Calculated properties

compound, symmetry, theory, result
CsZr2(AsO4)3, R-3c, r2SCAN, electron effective mass mn* (density of states) 13 m₀; electron effective density of states (Nc) at 300 K 1.1e+21 cm⁻³; energy difference between the first and second conduction bands 0.00 eV; effective mass of a hole (m*h) 11 m₀; hole DOS effective mass 7.4 m₀; hole effective density of states (Nv) at 300 K 5e+20 cm⁻³
Rb2NpS3, C2/m, r2SCAN+rVV10, electron effective mass mn* (density of states) 16 m₀; electron effective density of states (Nc) at 300 K 1.5e+21 cm⁻³; CB1–CB2 separation within the CBM spin channel 0.00 eV; effective mass of a hole (m*h) 12 m₀; hole DOS effective mass 10 m₀; hole effective density of states (Nv) at 300 K 8.5e+20 cm⁻³
Cs2RbTaPo4, I-42m, r2SCAN+rVV10, electron effective mass mn* (density of states) 0.91 m₀; electron effective density of states (Nc) at 300 K 2.2e+19 cm⁻³; energy difference between the first and second conduction bands 0.04 eV; effective mass of a hole (m*h) 0.93 m₀; hole DOS effective mass 1.5 m₀; hole effective density of states (Nv) at 300 K 4.5e+19 cm⁻³
C14H20N2NiO8S2, P-1, r2SCAN+rVV10, electron effective mass mn* (density of states) 3.2 m₀; electron effective density of states (Nc) at 300 K 1.4e+20 cm⁻³; CB1–CB2 separation within the CBM spin channel 0.20 eV; separation between the spin-up and spin-down conduction band minima 0.01 eV; effective mass of a hole (m*h) 13 m₀; hole DOS effective mass 7.7 m₀